DFT results

With PBEsol, we obtain for Co<sub>3</sub>NiSi<sub>8</sub> [C2/m] ((001) biaxial strain, ε = +0.5%) a volume of 13 Å³ per atom.
Calculations on CaZrPd<sub>4</sub>Bi<sub>2</sub> [R-3m] (at p = 2 GPa) with SevenNet-l3i5 (machine-learned potential) yield a volume of 21 Å³ per atom.